adsorbate-free β-Si₃N₄(0001), reaction AlMe2(OiPr) → AlMe(OiPr)* + Me* (dissociative adsorption), 1.50 nm² surface cell by rev-vdW-DF2//r²SCAN+rVV10 (remark: not checked against measurements) → ΔE_ads before reaction (negative if bound) -4.87 eV, E_rxn (product vs. separated reactants) -6.13 eV, E(product, best site found) − E(separated reactants) -6.24 eV
reaction Rh(C2H4)2(Cp)* → Rh(cyclo[CCHCHCHCH])(C2H4)2* + H* on Rh(111) by RPBE//rev-vdW-DF2 (remark: this method puts whole depositions too far uphill) → surface reaction energy ΔE, each adsorbate in its own cell -0.91 eV
interstitial O in amorphous In-Ga-Zn oxide (In:Ga:Zn = 2:1:1) by DD-PBE0 (remark: a learned potential made the glass; not checked against measurements, and a related check on crystals missed) → transition energy E(0/-2), standard deviation over sites 0.21 eV, SD over sites of the (0/-2) CTL above the VBM 0.19 eV
aqueous cleavage of the Si-O bond of Si(OH)2-O in the ring Si(OH)2O(Si(OH)2O)2 (a cluster model of strained SiO2) by HF, with 3 extra explicit water molecules and 1 M etchant, via an associative route by PBE0-D3(BJ)/SMD//B3LYP-D4 (remark: this method missed its lab check) → Gibbs energy of activation at 25 °C taken as the largest increase from the reactants or any preceding minimum 46.5 kJ mol⁻¹, decadic logarithm of the Eyring–Polanyi rate per bond in s⁻¹ at 25 °C with etchant at 1 mol dm⁻³ 4.6
reaction SiH3OC(CH3)(CHC(CH3)(O))* → acac* + SiH3* on Sc/Si-terminated ScSi(010) (axes c < a < b), acac: acetylacetonate by RPBE//rev-vdW-DF2 (remark: not checked against measurements; the program warned about an electronic state; a lower, chelated state may have been missed) → surface reaction energy ΔE, each adsorbate in its own cell -0.85 eV
wurtzite BeO (space group P63mc), F on O's site, charge +1 by r2SCAN (remark: such values missed their lab check) → O 1s binding-energy shift from the defect-free crystal in the initial-state approximation (average of 12 atoms 2.7 Å from the defect center) 0.78 eV
amorphous Ga2O3, Ga atom (neighbours O at 1.82, 1.85, 1.88 and 1.88 Å; nearest metal Ga at 2.87 Å; 4.81 Å from the defect) at interstitial H (charge 0; as a hydroxyl; nearest metals Ga at 2.1 Å, Ga at 2.4 Å, Ga at 2.6 Å, Ga at 2.9 Å and Ga at 3.4 Å) by LAK on r²SCAN geometries (remark: not checked against measurements; a learned potential made the glass; the isotropic part lacks core polarization; this form is never the stable one in HSE06) → ⁶⁹Ga Fermi-contact hyperfine constant 41.9 MHz, gallium-69 principal hyperfine value of least magnitude 38.6 MHz, intermediate-magnitude ⁶⁹Ga A-tensor principal component 38.8 MHz, principal ⁶⁹Ga hyperfine coupling constant of largest magnitude 48.4 MHz
the aqueous cleavage of the Si-N bond of Si(NH2)3-NHSiH3 (a cluster model of silicon nitride) by H2PO4⁻, 3 further explicit waters, etchant at 1 mol/L, associative path by PBE0-D3(BJ)/SMD//B3LYP-D4 (remark: this method missed its lab check) → Gibbs free energy of the reactant complex relative to the separated reactants at 25 °C -0.2 kJ mol⁻¹, first transition-state free energy referenced to the reactants at infinite separation (silicon–oxygen bond formation, 25 °C) 28.6 kJ mol⁻¹, Gibbs energy change from the separated reactants to the first intermediate (adduct) at 25 °C -21.9 kJ mol⁻¹, G(TS2) − G(separated reactants) for H transfer at 25 °C -15.7 kJ mol⁻¹, Gibbs free energy of the second intermediate (adduct) relative to the separated reactants at 25 °C -15.1 kJ mol⁻¹, relative Gibbs energy of TS3 (Si-N scission, 25 °C, separated reactants = 0) 3.2 kJ mol⁻¹